| formula | system | method | ¹¹B Fermi contact term A_iso [MHz] | dipolar hyperfine coupling T of ¹¹B (A∥ = a_iso + 2T) [MHz] | nuclear quadrupole coupling constant of ¹¹B [MHz] | atomic spin population (Voronoi partitioning) [electrons] |
|---|---|---|---|---|---|---|
| hexagonal boron nitride | B(N)-Mg(B) pair, at the measured lattice, charge 0, spin 1/2, about C1 symmetry, nucleus: B with 2 B at 1.60 to 1.61 Å, part of the defect and with the most spin | PBEsol on HSE06 geometries | 143 | 28.2 | -5.60 | 0.492 |